With DFT-PBEsol, we obtain for the (101̄0) Cd₃S₂Te surface (P6₃mc, no. 186) (film thickness 7.4 Å) an ionization potential (IP) of 5.2 eV.
With SevenNet-l3i5 (machine-learned potential), we obtain for a neutral Cu monovacancy (V_Cu) (site 2 of 2) in Cu₃Pd₂ (C2/m, no. 12) (supercell of 30 atoms, under copper-rich conditions) an energy of formation of 1.1 eV.